Within ωB97M-V/SMD//B3LYP-D4, transition state 2 in the aqueous-phase scission of the Zr-O bond of Zr(OH)2F-OZr(OH)3, a cluster model of ZrO2, by intact-O-O H2O2 (3 further explicit waters, etchant at 1 mol/L, a path on which the metal first binds the new group; at this point: H transfer) is found to have a Zr–O(leaving group) Wiberg bond index of 0.76.
INT3 of Zr-O bond cleavage in the Zr(OH)F2-OZr(OH)3 cluster model of ZrO2 by H3PO4 in aqueous solution (3 further explicit waters, etchant at 1 mol/L, a path on which the metal first binds the new group; at this point: with the bond whole and a new group other than water on the metal) was studied in ωB97M-V/SMD//B3LYP-D4, where its Zr–O(leaving group) Wiberg bond index equals 0.48, its central Zr atomic charge (IAO) equals 1.83 e and its q_IAO(leaving O) equals -0.82 e.
the first reaction intermediate formed when H3PO4 breaks the Zr-O bond of Zr(OH)3-OZr(OH)3 (a model cluster for ZrO2) in water (4 further explicit waters, etchant at 1 mol/L, a path on which the metal first binds the new group; at this point: with the bond whole and a new group other than water on the metal) was studied in ωB97M-V/SMD//B3LYP-D4, where its Zr–O(leaving group) Wiberg bond index equals 0.48, its central Zr atomic charge (IAO) equals 1.76 e and its q_IAO(leaving O) equals -0.83 e.
the second transition state for cleavage of the Zr–O bond in the ZrO2 cluster model Zr(OH)3-OZr(OH)3 by HF2⁻ in water (1 further explicit water, etchant at 1 mol/L, a path on which the metal first binds the new group; at this point: Zr-F forms) was studied in ωB97M-V/SMD//B3LYP-D4, where its Zr–O(leaving group) Wiberg bond index equals 0.84, its central Zr atomic charge (IAO) equals 1.78 e, its q_IAO(leaving O) equals -0.85 e and its Zr-F Wiberg bond order (forming bond) equals 0.06.